Calculated properties

The etch step (*Si)3Si• + BCl3(g) → (*Si)3SiCl + BCl2(g) (the dangling bond taking Cl from BCl3) on F-terminated Si(111) with one F per top-layer Si atom (A = 1.15 nm² per surface cell) was studied in transition-state theory on r2SCAN+rVV10 (remark: this method missed its lab check on barriers; semilocal DFT tends to lower or remove radicals' barriers; the products lie above the transition state), where its log10 r (r in s⁻¹ per free site) from the gas phase at 1 Torr, 25 °C equals -10.7, its log10 r (r in s⁻¹ per free site) from the gas phase at 1 Torr, 250 °C equals -5.0, its log10 r (r in s⁻¹ per free site) from the gas phase at 1 Torr, 600 °C equals -1.8, its log10 of the rate coefficient in s⁻¹ for crossing the activation barrier from the adsorbed state, 25 °C equals -4.3, its log10 of the rate coefficient in s⁻¹ for crossing the activation barrier from the adsorbed state, 250 °C equals 3.1 and its log10 of the rate coefficient in s⁻¹ for crossing the activation barrier from the adsorbed state, 600 °C equals 7.0.